DFT results

At the DFT-r2SCAN level, Ca migration by the vacancy mechanism in Ni2Al3 [P-3m1] (on Ni's site, paired with a vacancy of Ni, rich limits set by the pure elements or spontaneous vacancies, ignoring other compounds) (remark: this method missed its lab check; an upper bound; diffusion in real samples may be far faster) shows an activation energy of diffusion with equilibrium vacancies (Ni-rich) of 2.97 eV and an activation energy of diffusion with equilibrium vacancies (Al-rich) of 1.37 eV.
At the optB86b-vdW on r2SCAN geometries level, vacancy-mediated migration of hafnium in AlCTi2 [P63/mmc] (replacing aluminum, with an aluminum-site vacancy as its partner) (remark: the same calculation in r2SCAN missed its lab check; an upper bound; diffusion in real samples may be far faster) shows an activation energy of diffusion with equilibrium vacancies (against bulk Al) of 3.93 eV.